According to DFT-HSE06, Mo1 Ni5 (space group P-62m) has a C33 of 427.4 GPa, a C44 of 52.18 GPa, a VRH Poisson's ratio of 0.361, a polycrystalline longitudinal elastic wave velocity vl of 5.919 km/s, a S-wave velocity of the polycrystalline material of 2.761 km/s and a Debye temperature from elastic constants of 415.0 K.
According to DFT-PBEsol, Cd2MgS2Te (space group I-4m2) has a C33 of 55.15 GPa, a C44 of 22.09 GPa, a VRH Poisson's ratio of 0.362, a polycrystalline longitudinal elastic wave velocity vl of 3.997 km/s, a S-wave velocity of the polycrystalline material of 1.858 km/s and a Debye temperature from elastic constants of 208.3 K.
According to DFT-PBEsol, TiSiO4 (space group I-4) has a C33 of 126.8 GPa, a C44 of 32.73 GPa, a VRH Poisson's ratio of 0.385, a polycrystalline longitudinal elastic wave velocity vl of 8.494 km/s, a S-wave velocity of the polycrystalline material of 3.670 km/s and a Debye temperature from elastic constants of 450.2 K.
According to DFT-PBEsol, C1 Mg1 N2 (space group P6_3/mmc) has a C33 of 389.2 GPa, a C44 of 1.97 GPa and a VRH Poisson's ratio of 0.388.
At the DFT-PBEsol level, Bi2 Sb2 Ti1 Zr3 (space group P3m1) shows a C33 of 137.1 GPa, a C44 of 92.57 GPa, a VRH Poisson's ratio of 0.297, a polycrystalline longitudinal elastic wave velocity vl of 4.282 km/s, a S-wave velocity of the polycrystalline material of 2.300 km/s and a Debye temperature from elastic constants of 264.6 K.
At the HSE12 level, Cs2 F5 Hg1 (space group P4/mmm) shows a C33 of 57.98 GPa, a C44 of 4.91 GPa, a VRH Poisson's ratio of 0.308, a polycrystalline longitudinal elastic wave velocity vl of 2.285 km/s, a S-wave velocity of the polycrystalline material of 1.203 km/s and a Debye temperature from elastic constants of 138.6 K.
At the DFT-PBEsol level, Mg2 Zn1 Zr2 (space group I4/mmm) shows a C33 of 86.85 GPa, a C44 of 60.17 GPa, an intraband plasma frequency ωp (isotropic average) of 3.725 eV, a ħω_p,ab of 4.337 eV, an intraband plasma frequency ωp (E ∥ c) of 2.001 eV and a ρ0λ averaged over transport directions of 15.20 10⁻¹⁶ Ω m².
At the DFT-r2SCAN level, Al1 N2 Sc1 (space group P-3m1) shows a C33 of 559.1 GPa, a C44 of 165.6 GPa, a VRH Poisson's ratio of 0.208, a polycrystalline longitudinal elastic wave velocity vl of 10.51 km/s, a S-wave velocity of the polycrystalline material of 6.382 km/s and a Debye temperature from elastic constants of 979.5 K.